Simulation summary

According to r2SCAN+U, ScNbO4 [Pnc2] has an E<sub>form</sub> of -3.44 eV atom⁻¹.